Within hybrid DFT (HSE06), ordered Na0.5Li0.5ZnCl3 (C2/c) is found to have a calculated energy band gap of 5.60 eV.
Within r2SCAN+rVV10, C7H15N3O6 (P1) is found to have a calculated energy band gap of 5.00 eV.
TiFe6Ge6 (P6/mmm) was studied in DFT (r2SCAN), where its calculated energy band gap equals 0.00 eV.
n = 2 Ruddlesden–Popper Ba3Hf2S7 was studied in hybrid DFT (HSE06), where its calculated energy band gap equals 1.50 eV.
Rb4Ca3F10 (I4/mmm) was studied in hybrid DFT (HSE06), where its calculated energy band gap equals 8.26 eV.
Within hybrid DFT (HSE06), CePrSbO2 (I4mm) (remark: 4f levels left out) is found to have a calculated energy band gap of 0.00 eV.
Within hybrid DFT (HSE06), CoMn2O4 (I4_1/amd) is found to have a calculated energy band gap of 2.69 eV.
CsCmSe2 (R-3m) was studied in hybrid DFT (HSE06), where its calculated energy band gap equals 2.59 eV.
Ca2RuF8 (C2/m) was studied in hybrid DFT (HSE06), where its calculated energy band gap equals 2.90 eV.
Within DFT (r2SCAN), NpCoGe (P-1) is found to have a calculated energy band gap of 0.00 eV.
Within hybrid DFT (HSE06), ZnMo8O10 (I41) is found to have a calculated energy band gap of 0.69 eV.
Within r2SCAN+rVV10, RbSrSbS4 (P2_1/m) is found to have a calculated energy band gap of 2.40 eV.
Within hybrid DFT (HSE06), CaBiGaO5 (C2/c) is found to have a calculated energy band gap of 2.69 eV.
Within DFT (r2SCAN), Hf4Ru12C3 (P4/mmm) is found to have a calculated energy band gap of 0.00 eV.
Ca2Al2O5 (Fmmm) was studied in hybrid DFT (HSE06), where its calculated energy band gap equals 5.16 eV.
C20H20AgF6N4Sb (I-4) was studied in hybrid DFT (HSE06), where its calculated energy band gap equals 4.07 eV.